DFT results

| Compound | Symmetry | Functional | Remark | Heat of formation [eV atom⁻¹] |
|---|---|---|---|---|
| HfAgPtPd | Pmmm | rSCAN | doubtful: it includes the strain energy of another functional's geometry | -0.56 |